{"formula": "Al₂S₃", "sg": "Fddd, #70", "xc": "r²SCAN", "formation energy per atom [eV per atom]": -1.2, "observed": "Al2S3 (P61): formation enthalpy -724 kJ/mol, or -1.501 eV/atom (single crystal, 298 K)"}
{"formula": "Ta₇NdO₁₉", "sg": "P-6c2, #188", "xc": "r²SCAN", "energy separation ΔE to the next valence band [eV]": 0.00}
{"formula": "K2Li(SCN)3", "sg": "Pna21", "xc": "r²SCAN", "elastic stiffness constant C44 [GPa]": 6.2, "elastic stiffness constant C55 [GPa]": 7.4, "elastic stiffness constant C66 [GPa]": 10.4}
{"formula": "Zn₆Y₂Sr", "sg": "P6/mmm, #191", "xc": "r²SCAN", "density of states at the Fermi energy [per eV per atom]": 0.81}
{"formula": "Zn₃Rh₄V", "sg": "R-3m, #166", "xc": "r²SCAN", "Drude plasma energy ħΩ_p [eV]": 3.13, "RMS Fermi velocity [×10⁵ m/s]": 3.49, "electrical resistivity times electron MFP [×10⁻¹⁶ Ω m²]": 18.4, "smallest intraband plasma frequency [eV]": 2.57, "largest principal plasma frequency [eV]": 3.38, "product of resistivity and electron mean free path along the most favourable axis [×10⁻¹⁶ Ω m²]": 15.9}
{"formula": "Al(SeO₃)₂·2H₂O", "sg": "P2₁/c, #14", "xc": "r2SCAN+rVV10", "net magnetization [μB/atom]": 0.1}
{"formula": "Cs₂SeI", "sg": "I4/mmm, #139", "xc": "r2SCAN+rVV10", "Cs 5p orbital occupancy per atom": 6.0, "mean energy of the filled cesium 5p states measured from the valence band edge [eV]": -8.73, "Se 4p orbital occupancy per atom": 4.8, "mean energy of the filled selenium 4p states measured from the valence band edge [eV]": -1.60, "I 5p orbital occupancy per atom": 5.7, "mean energy of the filled iodine 5p states measured from the valence band edge [eV]": -2.13}
{"formula": "ScNb5C6", "sg": "C2/m", "xc": "r²SCAN", "resistivity × MFP, worst axis [×10⁻¹⁶ Ω m²]": 14.1}